Relaxed structures from a DFT study of these cases:
- MoO2Cl2 adsorbed on GaN(0001), with OH on three in four of the top Ga atoms and H2O on the rest
- the reaction O-H* + MoO2Cl2 → O-MoOCl2(OH)* on GaN(0001), with OH on three in four of the top Ga atoms and H2O on the rest
- the reaction O-H* + MoO2Cl2 → O-MoO2Cl* + HCl on GaN(0001), with OH on three in four of the top Ga atoms and H2O on the rest

They can include metastable forms and reference structures, such as a clean host or a free molecule. Learned potentials proposed many of the starting structures, and made any amorphous part.

A slab (Cl2Ga48H24MoN48O14), relaxed in r2SCAN+rVV10 with the first 57 atoms held:
137
Lattice="11.0056 0 0 -5.5028 9.5311 0 0 0 30" pbc="T T F"
H 1.828 0.011 6
H -0.904 1.588 6.001
H 1.827 3.166 6.001
H 7.331 3.188 6
H 4.599 4.765 6.001
H 7.33 6.343 6
H 1.828 6.365 6.001
H -0.904 7.942 6.001
H 1.828 9.52 6.001
N 7.339 0.003 7.021
N 4.586 1.588 6.954
N 10.085 1.588 7.021
N 1.836 3.18 7.021
N 7.339 3.174 7.02
N -0.917 4.766 6.954
N 4.582 4.765 7.021
N -3.667 6.357 7.02
N 1.836 6.351 7.021
N -0.921 7.942 7.021
N 4.586 7.942 6.954
N -3.667 9.528 7.02
Ga 3.708 0.068 7.604
Ga 0.917 1.588 7.64
Ga 6.341 1.589 7.604
Ga 3.708 3.109 7.604
Ga -1.795 3.245 7.604
Ga 0.839 4.766 7.604
Ga 6.42 4.765 7.64
Ga -1.795 6.286 7.604
Ga 3.708 6.422 7.604
Ga 0.917 7.942 7.64
Ga 6.342 7.943 7.604
Ga 3.708 9.463 7.604
N 3.668 0 9.56
N 9.171 0 9.56
N 0.917 1.588 9.56
N 6.42 1.588 9.56
N -1.834 3.177 9.56
N 3.668 3.177 9.56
N 0.917 4.766 9.56
N 6.42 4.766 9.56
N -1.834 6.354 9.56
N 3.668 6.354 9.56
N -4.586 7.943 9.56
N 0.917 7.943 9.56
Ga 1.834 0 10.198
Ga 7.337 0 10.198
Ga -0.917 1.588 10.198
Ga 4.586 1.588 10.198
Ga 1.834 3.177 10.198
Ga 7.337 3.177 10.198
Ga -0.917 4.766 10.198
Ga 4.586 4.766 10.198
Ga -3.668 6.354 10.198
Ga 1.834 6.354 10.198
Ga -0.917 7.943 10.198
Ga 4.586 7.943 10.198
N 1.831 0.005 12.136
N 7.337 0 12.138
N -0.903 1.592 12.142
N 4.57 1.591 12.14
N 7.338 3.176 12.128
N -0.905 4.767 12.146
N 4.587 4.76 12.135
N -3.657 6.351 12.141
N 1.831 6.352 12.144
N -0.913 7.934 12.147
N 4.576 7.95 12.142
N 1.822 3.177 12.151
Ga 9.171 0.023 12.794
Ga 0.923 1.588 12.831
Ga 6.408 1.59 12.754
Ga -1.826 3.181 12.783
Ga 3.649 3.183 12.803
Ga 0.918 4.765 12.83
Ga 6.421 4.761 12.766
Ga -1.818 6.337 12.815
Ga 3.668 6.347 12.77
Ga -4.587 7.945 12.753
Ga 0.923 7.943 12.79
Ga -1.839 9.523 12.776
N 9.171 0.034 14.746
N 6.395 1.591 14.693
N 3.645 3.186 14.742
N 9.149 3.183 14.7
N 6.427 4.762 14.703
N 3.685 6.344 14.712
N 6.409 7.928 14.691
N 0.929 7.955 14.738
N -1.834 9.518 14.722
N 0.945 1.557 14.776
N 0.936 4.794 14.785
N -1.813 6.325 14.777
Ga 7.326 0.026 15.34
Ga 4.574 1.591 15.287
Ga 7.335 3.171 15.291
Ga -3.663 6.342 15.278
Ga 4.578 7.953 15.252
Ga 4.597 4.752 15.361
Ga 1.862 6.374 15.364
Ga -0.908 7.942 15.356
Ga -3.663 9.492 15.372
Ga -0.881 1.678 15.487
Ga 1.779 3.18 15.523
Ga -0.879 4.679 15.517
O -0.079 3.158 16.655
O 7.484 3.027 17.132
O 7.06 0.186 17.198
O 9.561 1.051 17.232
O 4.313 1.547 17.184
O 5.037 4.833 17.161
O 2.249 6.534 17.185
O 7.078 6.471 17.197
O 4.419 7.798 17.189
O -0.937 7.898 17.211
O -3.796 9.086 17.177
O 2.554 3.199 17.265
H 3.538 2.301 17.369
O -1.094 5.413 17.36
H 6.217 5.998 17.412
H 3.5 7.335 17.364
H -3.976 7.468 17.384
H -1.131 6.416 17.52
H -0.341 3.078 17.591
H 6.784 3.505 17.603
H -0.28 8.489 17.605
H 4.445 8.675 17.615
H 4.258 4.76 17.726
H -2.999 9.333 17.662
H 5.044 1.656 17.837
H 1.507 6.75 17.757
H 1.882 3.135 17.949
H -1.478 4.867 18.072
Mo 8.148 1.152 18.351
O 8.546 0.011 19.515
Cl -1.637 3.029 19.458
Cl 6.189 1.956 19.558

A slab (Cl2Ga48H24MoN48O14), relaxed in r2SCAN+rVV10 with the first 57 atoms held:
137
Lattice="11.0056 0 0 -5.5028 9.5311 0 0 0 30" pbc="T T F"
H 1.828 0.011 6
H -0.904 1.588 6.001
H 1.827 3.166 6.001
H 7.331 3.188 6
H 4.599 4.765 6.001
H 7.33 6.343 6
H 1.828 6.365 6.001
H -0.904 7.942 6.001
H 1.828 9.52 6.001
N 7.339 0.003 7.021
N 4.586 1.588 6.954
N 10.085 1.588 7.021
N 1.836 3.18 7.021
N 7.339 3.174 7.02
N -0.917 4.766 6.954
N 4.582 4.765 7.021
N -3.667 6.357 7.02
N 1.836 6.351 7.021
N -0.921 7.942 7.021
N 4.586 7.942 6.954
N -3.667 9.528 7.02
Ga 3.708 0.068 7.604
Ga 0.917 1.588 7.64
Ga 6.341 1.589 7.604
Ga 3.708 3.109 7.604
Ga -1.795 3.245 7.604
Ga 0.839 4.766 7.604
Ga 6.42 4.765 7.64
Ga -1.795 6.286 7.604
Ga 3.708 6.422 7.604
Ga 0.917 7.942 7.64
Ga 6.342 7.943 7.604
Ga 3.708 9.463 7.604
N 3.668 0 9.56
N 9.171 0 9.56
N 0.917 1.588 9.56
N 6.42 1.588 9.56
N -1.834 3.177 9.56
N 3.668 3.177 9.56
N 0.917 4.766 9.56
N 6.42 4.766 9.56
N -1.834 6.354 9.56
N 3.668 6.354 9.56
N -4.586 7.943 9.56
N 0.917 7.943 9.56
Ga 1.834 0 10.198
Ga 7.337 0 10.198
Ga -0.917 1.588 10.198
Ga 4.586 1.588 10.198
Ga 1.834 3.177 10.198
Ga 7.337 3.177 10.198
Ga -0.917 4.766 10.198
Ga 4.586 4.766 10.198
Ga -3.668 6.354 10.198
Ga 1.834 6.354 10.198
Ga -0.917 7.943 10.198
Ga 4.586 7.943 10.198
N -0.917 1.596 12.138
N 4.593 1.585 12.137
N 1.839 3.179 12.145
N 7.335 3.176 12.143
N 4.578 4.768 12.131
N 1.83 6.364 12.141
N 7.334 6.351 12.141
N -0.917 7.941 12.14
N 4.583 7.948 12.139
N -3.676 9.523 12.139
N 1.844 9.517 12.146
N -0.91 4.768 12.15
Ga 3.665 0 12.773
Ga 9.184 0.004 12.805
Ga 0.917 1.585 12.769
Ga 6.429 1.568 12.785
Ga -1.833 3.183 12.784
Ga 3.682 3.173 12.776
Ga 0.929 4.78 12.801
Ga 6.405 4.768 12.774
Ga -1.836 6.354 12.79
Ga 3.665 6.365 12.79
Ga 0.912 7.942 12.811
Ga 6.403 7.933 12.807
N 3.66 0.009 14.708
N 9.217 0.04 14.749
N 6.441 1.549 14.724
N 0.928 1.59 14.707
N -1.844 3.192 14.745
N 3.693 3.157 14.732
N 6.389 4.758 14.709
N -1.84 6.348 14.743
N 3.674 6.355 14.71
N 6.39 7.922 14.749
N 0.949 4.785 14.754
N 0.879 7.947 14.756
Ga 1.858 3.173 15.266
Ga 7.31 3.166 15.279
Ga -3.673 9.517 15.325
Ga -0.895 1.615 15.364
Ga 4.614 1.567 15.351
Ga -0.905 4.771 15.365
Ga 4.562 4.777 15.363
Ga 7.324 6.331 15.352
Ga -0.946 7.955 15.356
Ga 1.883 6.433 15.472
Ga 4.516 7.938 15.497
Ga 1.898 9.476 15.458
O 2.755 7.983 16.609
O 4.144 5.029 17.141
O 7.297 0.797 17.224
O 4.604 1.583 17.234
O -0.565 1.878 17.179
O 1.875 2.848 17.226
O 7.024 3.352 17.155
O -0.766 4.792 17.219
O 7.242 5.986 17.191
O -1.172 8.203 17.181
O -3.68 9.455 17.188
O 1.57 5.811 17.341
H 1.058 2.296 17.428
H 7.045 4.328 17.393
H 0.733 5.242 17.439
O 5.278 7.977 17.37
H -4.89 8.589 17.403
H 4.442 0.655 17.491
H 2.676 2.345 17.489
H -0.898 3.887 17.545
H -2.889 8.961 17.472
H 2.409 5.33 17.555
H -2.934 6.218 17.63
H 5.642 7.092 17.584
H 2.789 7.962 17.57
H 9.897 1.418 17.827
H 4.576 4.461 17.797
H -0.626 7.678 17.775
Mo 6.745 1.857 18.531
O 8.151 2.086 19.407
Cl 5.441 3.529 19.593
Cl 5.73 0.237 19.814

A slab (Cl2Ga48H24MoN48O14), relaxed in r2SCAN+rVV10 with the first 57 atoms held:
137
Lattice="11.0056 0 0 -5.5028 9.5311 0 0 0 30" pbc="T T F"
H 1.828 0.011 6
H -0.904 1.588 6.001
H 1.827 3.166 6.001
H 7.331 3.188 6
H 4.599 4.765 6.001
H 7.33 6.343 6
H 1.828 6.365 6.001
H -0.904 7.942 6.001
H 1.828 9.52 6.001
N 7.339 0.003 7.021
N 4.586 1.588 6.954
N 10.085 1.588 7.021
N 1.836 3.18 7.021
N 7.339 3.174 7.02
N -0.917 4.766 6.954
N 4.582 4.765 7.021
N -3.667 6.357 7.02
N 1.836 6.351 7.021
N -0.921 7.942 7.021
N 4.586 7.942 6.954
N -3.667 9.528 7.02
Ga 3.708 0.068 7.604
Ga 0.917 1.588 7.64
Ga 6.341 1.589 7.604
Ga 3.708 3.109 7.604
Ga -1.795 3.245 7.604
Ga 0.839 4.766 7.604
Ga 6.42 4.765 7.64
Ga -1.795 6.286 7.604
Ga 3.708 6.422 7.604
Ga 0.917 7.942 7.64
Ga 6.342 7.943 7.604
Ga 3.708 9.463 7.604
N 3.668 0 9.56
N 9.171 0 9.56
N 0.917 1.588 9.56
N 6.42 1.588 9.56
N -1.834 3.177 9.56
N 3.668 3.177 9.56
N 0.917 4.766 9.56
N 6.42 4.766 9.56
N -1.834 6.354 9.56
N 3.668 6.354 9.56
N -4.586 7.943 9.56
N 0.917 7.943 9.56
Ga 1.834 0 10.198
Ga 7.337 0 10.198
Ga -0.917 1.588 10.198
Ga 4.586 1.588 10.198
Ga 1.834 3.177 10.198
Ga 7.337 3.177 10.198
Ga -0.917 4.766 10.198
Ga 4.586 4.766 10.198
Ga -3.668 6.354 10.198
Ga 1.834 6.354 10.198
Ga -0.917 7.943 10.198
Ga 4.586 7.943 10.198
N -0.922 1.615 12.146
N 4.59 1.591 12.144
N 1.835 3.174 12.134
N 4.592 4.773 12.14
N 7.338 6.339 12.134
N 1.829 6.357 12.142
N -0.907 7.937 12.141
N 4.584 7.956 12.131
N -3.67 9.528 12.122
N 1.831 9.52 12.148
N 7.341 3.166 12.154
N -0.925 4.762 12.156
Ga 9.175 0.022 12.776
Ga 0.917 1.579 12.772
Ga 6.424 1.576 12.805
Ga 3.67 3.183 12.768
Ga 9.162 3.192 12.848
Ga 0.913 4.764 12.785
Ga 6.427 4.752 12.793
Ga -1.836 6.357 12.801
Ga 3.666 6.37 12.766
Ga -4.581 7.934 12.758
Ga 0.917 7.936 12.825
Ga -1.837 9.524 12.767
N 9.196 0.04 14.708
N 0.931 1.572 14.695
N 3.673 3.201 14.722
N 6.42 4.735 14.736
N 0.925 4.753 14.721
N -1.848 6.366 14.738
N 3.682 6.389 14.709
N 6.426 7.926 14.682
N -1.846 9.521 14.691
N 6.414 1.555 14.759
N 0.922 7.923 14.786
N 9.139 3.208 14.851
Ga 4.551 1.567 15.311
Ga 1.833 3.165 15.293
Ga 4.59 4.792 15.294
Ga 4.612 7.976 15.271
Ga -0.886 1.611 15.403
Ga 7.287 3.15 15.447
Ga -0.896 4.816 15.437
Ga 1.855 6.331 15.4
Ga 7.329 6.346 15.368
Ga -0.936 7.952 15.398
Ga -3.667 9.51 15.351
Ga 1.87 9.511 15.401
O 4.35 1.726 17.144
O 6.97 6.087 17.144
O -0.427 1.755 17.179
O 1.877 2.882 17.203
O 4.538 4.979 17.205
O -0.505 5.284 17.161
O 2.243 6.084 17.181
O 4.689 8.233 17.194
O -1.111 8.25 17.203
O -3.813 9.326 17.174
O 2.403 9.46 17.158
H 5.888 2.493 17.325
O 6.786 2.923 17.289
H 1.024 2.339 17.389
H 2.696 2.367 17.428
H 3.664 5.476 17.415
H 5.531 8.714 17.431
H 3.863 8.773 17.423
H 5.362 5.467 17.485
H -2.977 8.954 17.503
H 4.465 0.869 17.586
H 1.468 5.687 17.609
H -1.065 2.244 17.725
H -0.836 7.449 17.672
H -1.044 4.811 17.815
H -3.681 6.737 17.758
H 1.734 9.482 17.854
O 8.949 3.549 18.539
Mo 7.447 3.196 19.294
Cl 6.199 1.205 19.576
O 6.587 4.608 19.555
Cl 8.282 2.815 21.389

A slab (Cl2Ga48H24MoN48O14), relaxed in r2SCAN+rVV10 with the first 57 atoms held:
137
Lattice="11.0056 0 0 -5.5028 9.5311 0 0 0 30" pbc="T T F"
H 1.828 0.011 6
H -0.904 1.588 6.001
H 1.827 3.166 6.001
H 7.331 3.188 6
H 4.599 4.765 6.001
H 7.33 6.343 6
H 1.828 6.365 6.001
H -0.904 7.942 6.001
H 1.828 9.52 6.001
N 7.339 0.003 7.021
N 4.586 1.588 6.954
N 10.085 1.588 7.021
N 1.836 3.18 7.021
N 7.339 3.174 7.02
N -0.917 4.766 6.954
N 4.582 4.765 7.021
N -3.667 6.357 7.02
N 1.836 6.351 7.021
N -0.921 7.942 7.021
N 4.586 7.942 6.954
N -3.667 9.528 7.02
Ga 3.708 0.068 7.604
Ga 0.917 1.588 7.64
Ga 6.341 1.589 7.604
Ga 3.708 3.109 7.604
Ga -1.795 3.245 7.604
Ga 0.839 4.766 7.604
Ga 6.42 4.765 7.64
Ga -1.795 6.286 7.604
Ga 3.708 6.422 7.604
Ga 0.917 7.942 7.64
Ga 6.342 7.943 7.604
Ga 3.708 9.463 7.604
N 3.668 0 9.56
N 9.171 0 9.56
N 0.917 1.588 9.56
N 6.42 1.588 9.56
N -1.834 3.177 9.56
N 3.668 3.177 9.56
N 0.917 4.766 9.56
N 6.42 4.766 9.56
N -1.834 6.354 9.56
N 3.668 6.354 9.56
N -4.586 7.943 9.56
N 0.917 7.943 9.56
Ga 1.834 0 10.198
Ga 7.337 0 10.198
Ga -0.917 1.588 10.198
Ga 4.586 1.588 10.198
Ga 1.834 3.177 10.198
Ga 7.337 3.177 10.198
Ga -0.917 4.766 10.198
Ga 4.586 4.766 10.198
Ga -3.668 6.354 10.198
Ga 1.834 6.354 10.198
Ga -0.917 7.943 10.198
Ga 4.586 7.943 10.198
N -0.916 1.601 12.138
N 4.593 1.587 12.138
N 1.838 3.168 12.14
N 7.333 3.172 12.145
N -0.919 4.767 12.144
N 4.577 4.774 12.136
N -3.668 6.355 12.138
N 1.83 6.359 12.146
N -0.91 7.944 12.138
N 4.584 7.953 12.142
N -3.676 9.518 12.141
N 1.844 9.52 12.144
Ga 3.667 0 12.773
Ga 9.181 0.012 12.809
Ga 0.915 1.576 12.775
Ga 6.428 1.565 12.795
Ga -1.836 3.184 12.793
Ga 3.679 3.172 12.768
Ga 0.917 4.763 12.776
Ga 6.414 4.771 12.762
Ga -1.833 6.36 12.787
Ga 3.667 6.377 12.791
Ga 0.917 7.948 12.815
Ga 6.405 7.929 12.819
N 3.669 0.01 14.705
N 9.213 0.057 14.738
N 6.436 1.538 14.737
N 0.931 1.574 14.716
N 3.688 3.169 14.729
N 0.92 4.737 14.719
N 6.394 4.767 14.696
N -1.831 6.361 14.729
N 3.668 6.369 14.733
N 9.151 3.198 14.757
N 0.903 7.935 14.763
N 6.391 7.911 14.763
Ga 1.85 3.157 15.274
Ga 7.296 3.162 15.287
Ga 4.577 4.782 15.281
Ga -3.662 9.504 15.333
Ga -0.896 1.621 15.376
Ga 4.609 1.569 15.36
Ga -0.917 4.78 15.376
Ga 1.836 6.349 15.376
Ga 7.339 6.335 15.373
Ga -0.929 7.957 15.358
Ga 4.507 7.971 15.518
Ga 1.912 9.456 15.507
O 2.876 8.267 16.758
O 6.928 3.445 17.132
O 7.142 0.889 17.239
O 4.483 1.68 17.236
O -0.532 1.873 17.18
O 1.936 2.847 17.219
O -0.8 4.96 17.214
O 4.22 4.991 17.161
O 1.876 5.924 17.208
O 7.444 5.879 17.18
O -1.089 8.259 17.175
O -3.607 9.409 17.195
H 7.089 4.478 17.316
O 5.34 8.053 17.31
H 2.763 2.342 17.441
H 3.249 5.285 17.359
H 2.443 7.644 17.366
H -4.773 8.607 17.401
H -2.804 8.909 17.446
H 4.388 0.759 17.544
H 1.131 2.308 17.461
H 1.061 5.449 17.459
H -2.632 5.874 17.467
H -0.841 4.085 17.626
H 9.782 1.706 17.832
H -0.682 7.609 17.758
H 4.634 4.52 17.922
H 4.662 8.4 17.903
Mo 6.722 1.999 18.527
O 8.187 2.217 19.317
Cl 5.437 3.723 19.604
Cl 5.676 0.475 19.896

A slab (Cl2Ga48H24MoN48O14), relaxed in r2SCAN+rVV10 with the first 57 atoms held:
137
Lattice="11.0056 0 0 -5.5028 9.5311 0 0 0 30" pbc="T T F"
H 1.828 0.011 6
H -0.904 1.588 6.001
H 1.827 3.166 6.001
H 7.331 3.188 6
H 4.599 4.765 6.001
H 7.33 6.343 6
H 1.828 6.365 6.001
H -0.904 7.942 6.001
H 1.828 9.52 6.001
N 7.339 0.003 7.021
N 4.586 1.588 6.954
N 10.085 1.588 7.021
N 1.836 3.18 7.021
N 7.339 3.174 7.02
N -0.917 4.766 6.954
N 4.582 4.765 7.021
N -3.667 6.357 7.02
N 1.836 6.351 7.021
N -0.921 7.942 7.021
N 4.586 7.942 6.954
N -3.667 9.528 7.02
Ga 3.708 0.068 7.604
Ga 0.917 1.588 7.64
Ga 6.341 1.589 7.604
Ga 3.708 3.109 7.604
Ga -1.795 3.245 7.604
Ga 0.839 4.766 7.604
Ga 6.42 4.765 7.64
Ga -1.795 6.286 7.604
Ga 3.708 6.422 7.604
Ga 0.917 7.942 7.64
Ga 6.342 7.943 7.604
Ga 3.708 9.463 7.604
N 3.668 0 9.56
N 9.171 0 9.56
N 0.917 1.588 9.56
N 6.42 1.588 9.56
N -1.834 3.177 9.56
N 3.668 3.177 9.56
N 0.917 4.766 9.56
N 6.42 4.766 9.56
N -1.834 6.354 9.56
N 3.668 6.354 9.56
N -4.586 7.943 9.56
N 0.917 7.943 9.56
Ga 1.834 0 10.198
Ga 7.337 0 10.198
Ga -0.917 1.588 10.198
Ga 4.586 1.588 10.198
Ga 1.834 3.177 10.198
Ga 7.337 3.177 10.198
Ga -0.917 4.766 10.198
Ga 4.586 4.766 10.198
Ga -3.668 6.354 10.198
Ga 1.834 6.354 10.198
Ga -0.917 7.943 10.198
Ga 4.586 7.943 10.198
N 1.825 0.008 12.14
N -0.904 1.602 12.141
N 4.584 1.59 12.142
N 7.328 3.181 12.143
N -0.916 4.764 12.138
N 4.583 4.757 12.143
N 1.83 6.345 12.141
N 7.328 6.344 12.141
N -0.906 7.947 12.139
N 4.582 7.942 12.132
N 1.839 9.526 12.136
N 1.841 3.181 12.153
Ga 3.661 0.004 12.77
Ga 9.182 0.011 12.761
Ga 0.928 1.604 12.82
Ga 6.42 1.582 12.777
Ga 3.672 3.174 12.822
Ga 9.164 3.183 12.782
Ga 0.912 4.761 12.814
Ga 6.4 4.759 12.816
Ga 3.667 6.347 12.784
Ga -1.832 6.355 12.755
Ga 0.936 7.932 12.795
Ga 6.415 7.943 12.767
N 9.19 0.023 14.7
N 6.432 1.568 14.718
N 9.152 3.185 14.727
N -1.841 6.372 14.694
N 3.679 6.369 14.704
N 0.944 7.925 14.742
N 6.412 7.937 14.711
N -1.853 9.522 14.712
N 0.935 1.613 14.769
N 3.693 3.143 14.778
N 0.876 4.758 14.76
N 6.386 4.761 14.77
Ga -0.92 1.603 15.338
Ga 7.324 6.351 15.29
Ga -0.903 7.946 15.258
Ga 4.578 7.948 15.3
Ga 1.862 9.527 15.333
Ga 4.604 1.55 15.353
Ga 7.324 3.168 15.36
Ga -0.954 4.779 15.359
Ga -3.685 9.526 15.362
Ga 1.873 3.236 15.496
Ga 4.497 4.784 15.505
Ga 1.887 6.277 15.473
O 2.769 4.769 16.647
O 4.366 7.894 17.139
O 7.596 0.095 17.197
O 4.613 1.178 17.185
O -0.883 1.9 17.193
O 7.126 3.182 17.201
O -1.187 5.093 17.172
O -3.379 6.544 17.196
O 1.642 7.026 17.219
O -0.946 8.202 17.187
O -3.817 9.113 17.168
O 1.455 2.557 17.313
O 5.304 4.911 17.303
H -0.863 9.242 17.345
H 0.415 2.245 17.394
H -2.502 6.087 17.393
H -3.368 7.528 17.408
H 6.069 4.309 17.544
H 5.358 1.61 17.625
H 2.802 5.054 17.58
H -0.221 7.73 17.633
H 5.128 8.245 17.624
H 2.037 0.268 17.748
H 7.724 2.592 17.675
H -1.253 4.278 17.683
H 9.884 1.172 17.799
H 1.678 3.19 18.005
H 4.841 5.31 18.071
Mo 2.407 8.22 18.343
Cl 3.404 6.172 19.447
O 1.204 8.412 19.499
Cl 4.057 9.481 19.588

A slab (Cl2Ga48H24MoN48O14), relaxed in r2SCAN+rVV10 with the first 57 atoms held:
137
Lattice="11.0056 0 0 -5.5028 9.5311 0 0 0 30" pbc="T T F"
H 1.828 0.011 6
H -0.904 1.588 6.001
H 1.827 3.166 6.001
H 7.331 3.188 6
H 4.599 4.765 6.001
H 7.33 6.343 6
H 1.828 6.365 6.001
H -0.904 7.942 6.001
H 1.828 9.52 6.001
N 7.339 0.003 7.021
N 4.586 1.588 6.954
N 10.085 1.588 7.021
N 1.836 3.18 7.021
N 7.339 3.174 7.02
N -0.917 4.766 6.954
N 4.582 4.765 7.021
N -3.667 6.357 7.02
N 1.836 6.351 7.021
N -0.921 7.942 7.021
N 4.586 7.942 6.954
N -3.667 9.528 7.02
Ga 3.708 0.068 7.604
Ga 0.917 1.588 7.64
Ga 6.341 1.589 7.604
Ga 3.708 3.109 7.604
Ga -1.795 3.245 7.604
Ga 0.839 4.766 7.604
Ga 6.42 4.765 7.64
Ga -1.795 6.286 7.604
Ga 3.708 6.422 7.604
Ga 0.917 7.942 7.64
Ga 6.342 7.943 7.604
Ga 3.708 9.463 7.604
N 3.668 0 9.56
N 9.171 0 9.56
N 0.917 1.588 9.56
N 6.42 1.588 9.56
N -1.834 3.177 9.56
N 3.668 3.177 9.56
N 0.917 4.766 9.56
N 6.42 4.766 9.56
N -1.834 6.354 9.56
N 3.668 6.354 9.56
N -4.586 7.943 9.56
N 0.917 7.943 9.56
Ga 1.834 0 10.198
Ga 7.337 0 10.198
Ga -0.917 1.588 10.198
Ga 4.586 1.588 10.198
Ga 1.834 3.177 10.198
Ga 7.337 3.177 10.198
Ga -0.917 4.766 10.198
Ga 4.586 4.766 10.198
Ga -3.668 6.354 10.198
Ga 1.834 6.354 10.198
Ga -0.917 7.943 10.198
Ga 4.586 7.943 10.198
N -0.918 1.607 12.137
N 1.834 3.171 12.133
N -0.92 4.761 12.141
N 4.586 4.773 12.141
N 7.339 6.337 12.136
N 1.828 6.361 12.142
N -0.909 7.944 12.138
N 4.589 7.95 12.134
N -3.668 9.524 12.129
N 7.331 0.001 12.154
N 4.594 1.589 12.15
N 7.332 3.169 12.159
Ga 9.177 0.016 12.771
Ga 0.917 1.576 12.775
Ga 6.418 1.583 12.83
Ga -1.839 3.188 12.816
Ga 3.669 3.178 12.771
Ga 0.914 4.762 12.775
Ga 6.417 4.758 12.799
Ga -1.827 6.355 12.785
Ga 3.664 6.368 12.773
Ga -4.576 7.93 12.769
Ga 0.914 7.944 12.816
Ga -1.835 9.528 12.784
N 9.199 0.025 14.697
N 0.927 1.567 14.701
N 3.663 3.194 14.713
N 0.92 4.754 14.709
N -1.823 6.356 14.71
N 3.668 6.388 14.721
N -4.568 7.912 14.703
N -1.841 9.53 14.713
N 6.411 1.57 14.821
N 9.151 3.196 14.783
N 6.4 4.749 14.751
N 0.916 7.941 14.773
Ga 1.825 3.167 15.29
Ga 4.567 4.783 15.319
Ga 4.614 7.966 15.287
Ga -0.899 1.604 15.377
Ga 4.541 1.586 15.381
Ga 7.316 3.166 15.416
Ga -0.907 4.788 15.406
Ga -3.648 6.338 15.357
Ga 1.831 6.345 15.365
Ga -0.937 7.951 15.39
Ga -3.663 9.514 15.369
Ga 1.881 9.508 15.404
O 2.441 9.448 17.147
O -0.499 1.787 17.159
O 4.123 1.802 17.156
O 1.828 2.935 17.203
O 4.232 5.047 17.157
O -0.594 5.147 17.176
O 7.377 6.017 17.175
O 2.036 6.123 17.192
O -1.143 8.139 17.205
O 4.757 8.222 17.189
O -3.874 9.341 17.188
O 7.265 3.456 17.3
H 3.261 5.477 17.34
H 0.985 2.414 17.41
H 2.663 2.387 17.397
H 7.357 4.478 17.351
H 5.636 8.686 17.396
H 3.959 8.769 17.446
H 1.254 5.636 17.516
H -2.867 6.439 17.593
H -3.087 8.911 17.558
H 4.435 1.09 17.728
H -0.744 7.384 17.658
H 9.789 2.017 17.76
H -1.018 4.559 17.818
H 1.767 9.507 17.835
H 4.615 4.558 17.919
O 6.299 1.318 18.785
O 5.455 3.933 19.221
Mo 6.772 2.864 19.282
Cl -1.945 3.476 19.561
Cl 6.793 2.507 21.537

A slab (Ga48H24N48O12), relaxed in r2SCAN+rVV10 with the first 57 atoms held:
132
Lattice="11.0056 0 0 -5.5028 9.5311 0 0 0 30" pbc="T T F"
H 1.828 0.011 6
H -0.904 1.588 6.001
H 1.827 3.166 6.001
H 7.331 3.188 6
H 4.599 4.765 6.001
H 7.33 6.343 6
H 1.828 6.365 6.001
H -0.904 7.942 6.001
H 1.828 9.52 6.001
N 7.339 0.003 7.021
N 4.586 1.588 6.954
N 10.085 1.588 7.021
N 1.836 3.18 7.021
N 7.339 3.174 7.02
N -0.917 4.766 6.954
N 4.582 4.765 7.021
N -3.667 6.357 7.02
N 1.836 6.351 7.021
N -0.921 7.942 7.021
N 4.586 7.942 6.954
N -3.667 9.528 7.02
Ga 3.708 0.068 7.604
Ga 0.917 1.588 7.64
Ga 6.341 1.589 7.604
Ga 3.708 3.109 7.604
Ga -1.795 3.245 7.604
Ga 0.839 4.766 7.604
Ga 6.42 4.765 7.64
Ga -1.795 6.286 7.604
Ga 3.708 6.422 7.604
Ga 0.917 7.942 7.64
Ga 6.342 7.943 7.604
Ga 3.708 9.463 7.604
N 3.668 0 9.56
N 9.171 0 9.56
N 0.917 1.588 9.56
N 6.42 1.588 9.56
N -1.834 3.177 9.56
N 3.668 3.177 9.56
N 0.917 4.766 9.56
N 6.42 4.766 9.56
N -1.834 6.354 9.56
N 3.668 6.354 9.56
N -4.586 7.943 9.56
N 0.917 7.943 9.56
Ga 1.834 0 10.198
Ga 7.337 0 10.198
Ga -0.917 1.588 10.198
Ga 4.586 1.588 10.198
Ga 1.834 3.177 10.198
Ga 7.337 3.177 10.198
Ga -0.917 4.766 10.198
Ga 4.586 4.766 10.198
Ga -3.668 6.354 10.198
Ga 1.834 6.354 10.198
Ga -0.917 7.943 10.198
Ga 4.586 7.943 10.198
N 7.329 0.002 12.147
N -0.917 1.599 12.135
N 4.59 1.587 12.149
N 1.832 3.169 12.141
N -0.919 4.765 12.137
N 4.59 4.771 12.146
N -3.661 6.343 12.135
N 1.832 6.354 12.143
N -0.904 7.949 12.14
N 4.581 7.949 12.135
N -3.668 9.524 12.134
N 7.328 3.173 12.15
Ga 9.168 0.013 12.78
Ga 0.911 1.574 12.774
Ga 6.418 1.586 12.828
Ga 3.672 3.176 12.77
Ga 9.163 3.184 12.8
Ga 0.91 4.764 12.777
Ga 6.428 4.765 12.802
Ga -1.822 6.362 12.785
Ga 3.667 6.366 12.783
Ga 0.925 7.943 12.812
Ga 6.418 7.927 12.766
Ga -1.833 9.529 12.786
N 9.176 0.03 14.706
N 0.92 1.559 14.72
N 3.664 3.189 14.721
N 9.155 3.19 14.739
N 0.913 4.748 14.722
N -1.806 6.372 14.715
N 3.674 6.376 14.735
N 6.417 7.915 14.691
N -1.846 9.53 14.732
N 6.402 1.582 14.794
N 6.417 4.777 14.754
N 0.939 7.929 14.76
Ga 1.822 3.163 15.275
Ga 4.586 4.784 15.295
Ga 4.592 7.976 15.347
Ga -3.678 9.491 15.312
Ga -0.925 1.603 15.368
Ga 4.559 1.589 15.386
Ga 7.327 3.181 15.445
Ga -0.928 4.774 15.376
Ga 1.843 6.334 15.378
Ga -3.639 6.363 15.371
Ga -0.903 7.955 15.393
Ga 1.859 9.523 15.414
O 4.116 1.758 17.191
O -0.599 1.861 17.169
O 1.81 2.87 17.207
O 4.287 4.791 17.213
O -0.838 5.063 17.198
O 2.081 5.995 17.191
O -3.456 6.516 17.196
O 4.784 8.198 17.163
O -0.856 8.339 17.189
O -3.905 9.177 17.222
O 2.264 9.497 17.194
O 7.284 3.271 17.256
H -4.914 8.905 17.333
H 2.632 2.292 17.382
H 0.955 2.395 17.434
H 3.344 5.236 17.371
H -2.594 6.135 17.435
H -3.475 8.293 17.406
H 1.282 5.57 17.542
H 3.963 8.598 17.505
H 4.288 0.918 17.645
H 4.342 3.904 17.609
H 7.184 4.185 17.551
H 9.628 1.692 17.716
H -1.001 4.233 17.665
H -0.635 7.572 17.728
H 1.492 9.348 17.75
